Calculated properties

- the reaction SiH4* → SiH3* + H* on Mo(321) precovered with 5.4 Si per nm², 1.11 nm² cell: RPBE//rev-vdW-DF2 (remark: an adsorbed state may be short-lived; it may split as it lands) activation barrier from the adsorbed reactant 0.01 eV
- H transfer from adsorbed HCOOH to the surface, leaving adsorbed HCOO, on Rh(211) already bearing 1.7 MeCp ligands per square nanometer, lateral cell area: 1.78 nm²: RPBE//rev-vdW-DF2 (remark: the layer has a lower arrangement that the search missed) activation barrier from the adsorbed reactant 0.24 eV, reverse activation barrier from the separately adsorbed products 1.30 eV
- BOC(CF3)(CHC(CF3)(O))* → hfac* + B* on the Ir(100) surface, hfac: hexafluoroacetylacetonate: r²SCAN+rVV10//rev-vdW-DF2 (remark: the same calculation in rev-vdW-DF2 missed its lab check) activation barrier from the adsorbed reactant 1.09 eV
- the reaction Ru(dmbd)(CO)3* → Ru(dmbd)(CO)2* + CO* on Ru(0001) precovered with 3.8 CO per nm², 1.59 nm² cell, dmbd: 2,3-dimethylbutadiene: RPBE//rev-vdW-DF2 (remark: a ligand is bound by another atom than usual; an adsorbed state may be short-lived; the top lies below the separated reactants or products) activation barrier from the adsorbed reactant -0.34 eV
- CoH(PF3)4* dissociation to Co(PF3)4* + H* on the (111) face of Si-terminated CoSi2 carrying 2.7 N(CH3)2 per nm², lateral cell area: 1.49 nm²: optB88-vdW//rev-vdW-DF2 (remark: the same calculation in rev-vdW-DF2 missed its lab check on clean surfaces' barriers) activation barrier from the adsorbed reactant 0.10 eV, energy of the transition state relative to the gas-phase reactant -1.06 eV, energy of the transition state less that on the clean surface, both relative to the gas -1.19 eV
- reaction Ni(Me-amd)2* → Ni(CH3NC(CH3)NCH2)(Me-amd)* + H* on Al/Ni-terminated NiAl(110) precovered with 11.0 H per nm², 1.64 nm² cell, Me-amd: N,N'-dimethylacetamidinate: rev-vdW-DF2 (remark: this method missed its lab check on clean surfaces' barriers) activation barrier from the adsorbed reactant 1.91 eV, energy of the transition state relative to the gas-phase reactant -1.43 eV
- the reaction ScCp3* → ScCp2* + (Cp)* on Al/Sc-terminated Al3Sc(111) precovered with 3.4 C2H5 per nm², 2.03 nm² cell: optB88-vdW//rev-vdW-DF2 (remark: the same calculation in rev-vdW-DF2 missed its lab check on clean surfaces' barriers; the layer rearranges into a higher form than its reference, and a lower one may exist; only an estimate, as no saddle converged) activation barrier from the adsorbed reactant 0.00 eV